DFT results

According to HSE06 on r²SCAN geometries, a Ga atom (bonded to 5 O; to 4 O without the defect; 3.35 Å from the defect) at an O vacancy (charge +2; the missing O was bonded to 3 Ga; nearest metals Ga at 2.3 Å, Ga at 2.4 Å, Ga at 2.7 Å, Ga at 3.0 Å and Ga at 3.3 Å) in a-Ga2O3 (remark: such values missed their lab check; a learned potential made the glass) has a nuclear quadrupole coupling constant C_Q of ⁷¹Ga of 18.3 MHz. At the r²SCAN+rVV10 level, wurtzite GaN doped with 50% Sc on the cation sites ((0001) thin film, 0% epitaxial strain, one Ga24Sc24N48 SQS supercell, lowest unconstrained path found for ferroelectric switching of 48 f.u.) shows a V/N_cation at the transition state of 25.11 Å^3, a ratio of lattice constants c/a at the transition state of 1.498 and a calculated band-gap energy (at the transition state) of 2.73 eV. According to RPBE + a wind-force scattering model, the exchange of a solute Ta atom with a neighboring Ir vacancy in cubic iridium (Ir) (Fm-3m) (jump distance 2.72 Å, fractional displacement (0, 0.5, 0.5)) (remark: the same calculation in r2SCAN missed its lab check; its sign is often wrong in transition metals) has an electromigration wind-force coefficient K, Z*_wind × ρ, with j parallel to the jump vector (negative = force in the direction of electron flow) of 123 uOhm cm. According to HSE06, substitutional N on the O site in amorphous In-Ga-O (In:Ga = 1:1) (in place of an O atom that had two Ga neighbors at 1.84 and 1.85 Å and one In neighbor at 2.18 Å) (remark: a learned potential made the glass; not checked against measurements, and a related check on crystals missed; one site in one model) has a trap level Et − Ev (+/−) of 1.25 eV. At the one-shot HSE06 on r²SCAN+rVV10 orbitals and geometries level, a free-standing (100) film of 3 cation layers cut from antipolar orthorhombic (Pbca) Hf0.5Zr0.5O2 (indexed on a 10.0 × 5.2 × 5.1 Å cell, Hf and Zr in alternate planes, bare) (remark: not checked against measurements; it may have no barrier to the lower form; only metastable) shows a surface energy σ (mean of both faces) of 2.11 J m-2 and a relative energy ΔE referenced to monoclinic P21/c bulk of 1220.7 meV per cation. At the RPBE on r²SCAN+rVV10 geometries level, the Ru/o-Hf0.5Zr0.5O2/Ru stack in short circuit ((111)-oriented Pca2_1 film, (0001)-oriented metal) (6 cation planes thick, ordered alloy, hcp Ru strained to fit the film, abrupt single-domain model, polarization counted from cubic fluorite, with Si in place of all the outermost cations at its top interface, polarized toward the top interface) (remark: not checked against measurements; the film became distorted at an interface) shows an internal electric field along the film normal (positive along the polarization) of 3.0 MV/cm. According to PBE0-D3(BJ)//ωB97X-D3(BJ), the gas-phase dissociation Fe(CO)4(NH3) → Fe(CO)3(NH3) + CO (remark: not checked against measurements; the double hybrid and the other functionals disagree) has a bond dissociation energy at 0 K of 1.11 eV. According to rev-vdW-DF2, decomposition of adsorbed CCHCC to adsorbed CHC and adsorbed C2 on the W(110) surface (remark: this method missed its lab check) has an energy barrier for the surface reaction from the adsorbed initial state of 0.26 eV.